Calculated properties

According to r2SCAN, LaBi2O4Se (No. 123) has an elastic constant C11 of 143 GPa, an elastic constant C12 of 74.0 GPa, an elastic constant C13 of 20.1 GPa, an elastic constant C33 of 71.2 GPa, an elastic constant C44 of 11.7 GPa and an elastic constant C66 of 64.3 GPa. At the r2SCAN level, the Sc-Mg-Ag compound ScMg6Ag (No. 187) shows a resistivity–mean free path product along the worst axis of 21.5 ×10⁻¹⁶ Ω m². At the r²SCAN+rVV10 level, cupric hypophosphite (No. 14) shows a first-neighbor distance r(H–P) of 1.41 angstrom, a first-neighbor distance r(P–O) of 1.52 angstrom and a first-neighbor distance r(Cu–O) of 1.94 angstrom. According to r²SCAN+rVV10, K7O2Cl3 (I4/mmm) has a heat of formation of -1.7 eV/atom. According to r2SCAN, the strontium ruthenium niobium oxide Sr2RuNbO6 (No. 87) has an interband ε2 at 0.5 eV of 0.54, an interband ε2 at 0.75 eV of 0.14, an interband ε2 at 1 eV of 0.05, an interband ε2 at 1.25 eV of 0.02, an interband ε2 at 1.5 eV of 0.01 and an interband ε2 at 2 eV of 2.0. According to r2SCAN, the strontium cobalt phosphide SrCo5P3 (No. 63) has a first-neighbor distance r(Co–P) of 2.15 angstrom and a first-neighbor distance r(Sr–P) of 3.06 angstrom. At the r²SCAN+U+rVV10 level, TlVI4 (P-1) shows a mean Bader charge on thallium atoms of 0.59 e, a mean Bader charge on vanadium atoms of 1.41 e and a mean Bader charge on iodine atoms of -0.50 e. According to r²SCAN+rVV10, AgPb2BrCl4 (No. 12) has a first-neighbor distance r(Ag–Cl) of 2.75 angstrom, a first-neighbor distance r(Pb–Cl) of 2.87 angstrom and a first-neighbor distance r(Pb–Br) of 3.13 angstrom.